Simulation summary

* α-quartz silica in P3221, trigonal, Zr at the Si position next to a H interstitial, charge +1, C1 symmetry, local vibrational mode: the only one, mainly a stretch of O-H: PBEsol at r2SCAN's lattice (remark: rough, as the stretch pulls hard on its neighbours) harmonic vibrational frequency 2870 cm⁻¹
* 4H-silicon carbide in P63mc, hexagonal, Si-on-C antisite defect, 4H polytype, charge 0, C3v symmetry, local vibrational mode: the 2nd highest of 2, 2-fold degenerate, in a phonon gap: RPBE at r2SCAN's lattice (remark: its lab check passed, but had no case like this) harmonic vibrational frequency 662 cm⁻¹
* otherwise Cl-passivated Si(001)-(2×1) surface, band of the bend of SeH bonded to Si (one mode per cell) at the reacting site after the step H2Se(g) → SeH* + H* (at the two atoms of one dimer (bare Si and bare Si)), 2.4 nm² per periodic cell: r2SCAN+rVV10 (remark: the product may have lower forms) harmonic frequency 672 cm⁻¹, harmonic frequency with H replaced by D 493 cm⁻¹
* β-Si3N4(0001) with 6.0 NH2 and 6.0 NH per nm², band of the rock of NH2 bonded to Si (one mode per cell) at the reacting site after the step N-H* + SiMe2(NMe2)2 → N-SiMe(NMe2)2* + CH4, 1.5 nm² cell: rev-vdW-DF2 (remark: such values missed their lab check in r2SCAN+rVV10; the product may have lower forms) harmonic frequency 914 cm⁻¹